1. CHC(O)CCHCO* → CHC(O)CCHC* + O* on Ir(100): RPBE//rev-vdW-DF2 (remark: not checked against measurements) surface reaction energy ΔE, each adsorbate in its own cell 0.27 eV
2. surface reaction HCHO_ads → CH2_ads + O_ads on Mo(110) with 1.7 × 10¹⁴ cm⁻² of preadsorbed C6H6, cell cross-section 1.75 nm^2: RPBE//rev-vdW-DF2 (remark: not checked against measurements) surface reaction energy ΔE, each adsorbate in its own cell -1.54 eV
3. the reaction cyclo[CH(SiI3)CHCHCHCH]* → (Cp)* + SiI3* on Ni/Si-terminated NiSi(010) (axes b < a < c): r2SCAN+rVV10//rev-vdW-DF2 (remark: not checked against measurements; an adsorbate has partly split) surface reaction energy ΔE, each adsorbate in its own cell -1.12 eV
4. dissociation of Al(N(CH3)2)F2* into AlF2* and N(CH3)2* on Al-terminated NiAl(100): r2SCAN+rVV10//rev-vdW-DF2 (remark: this method puts whole depositions too far uphill) surface reaction energy ΔE, each adsorbate in its own cell 0.32 eV
5. surface reaction CH3CH2OH_ads → CH3CHOH_ads + H_ads on Ru(0001) with 5.9 × 10¹⁴ cm⁻² of preadsorbed CH3, cell cross-section 1.02 nm^2: RPBE//rev-vdW-DF2 (remark: not checked against measurements) surface reaction energy ΔE, each adsorbate in its own cell 0.35 eV
6. the reaction CH3OH* → CH3* + OH* on Al/Ru-terminated RuAl(110): rev-vdW-DF2 (remark: not checked against measurements) surface reaction energy ΔE, each adsorbate in its own cell -1.02 eV
7. the reaction Ta(CH3O)2(NH2)* → Ta(CH3O)(NH2)* + CH3O* on N-terminated ε-TaN(10-11): RPBE//rev-vdW-DF2 (remark: this method puts whole depositions too far uphill) surface reaction energy ΔE, each adsorbate in its own cell -0.42 eV
8. surface dissociation step SiCl3CH3* + * → SiCl2CH3* + Cl* on Co/Si-terminated CoSi2(110): r2SCAN+rVV10//rev-vdW-DF2 (remark: not checked against measurements) surface reaction energy ΔE, each adsorbate in its own cell -0.93 eV
9. densified amorphous SiO2, reaction Si-O + HCl → Si-Cl + H-O of one molecule with one Si-O bond, at one 1.64 Å bond picked for a low transition state, with the attacked Si bonded to 4 O, and the leaving O to 2 Si at an angle of 133° to the bond: r2SCAN+rVV10 (remark: this method missed its lab check on reaction energies; the glass is a bond-switching model) energy of the product minus that of the free molecule plus the empty glass 0.34 eV
10. surface reaction CH3OH_ads → CH2OH_ads + H_ads on Rh(111) with 3.0 × 10¹⁴ cm⁻² of preadsorbed PF3, cell cross-section 1.01 nm^2: rev-vdW-DF2 (remark: not checked against measurements) surface reaction energy ΔE, each adsorbate in its own cell -0.11 eV
11. Al(CH3O)Cl* → Al(CH3O)* + Cl* step on Al-terminated D0₂₃-ZrAl3(110): rev-vdW-DF2 (remark: this method puts whole depositions too far uphill) surface reaction energy ΔE, each adsorbate in its own cell 0.49 eV